Simulation summary

cubic Sr₆Bi₂NS (Fm3̄m, #225) by r2SCAN+rVV10 => ε′(633 nm) 7.6, optical dielectric constant (imaginary part, 633 nm) 0.91
tetragonal HfZrSb (P4/nmm, #129) by r2SCAN meta-GGA => ε′(633 nm) 3.3, optical dielectric constant (imaginary part, 633 nm) 21